unsupported (011) nanosheet comprising 8 cationic layers of orthorhombic Pbcn-Hf0.5Zr0.5O2, indices in the a, b, c = 4.9, 5.7, 5.2 Å setting, Hf/Zr alternating plane by plane, after adsorption of 2 H2O per side per 38 Å² cell by r2SCAN+rVV10 (remark: not checked against measurements; only metastable; rough) -> triplet–singlet energy difference (positive when the singlet is lower) 5.3 eV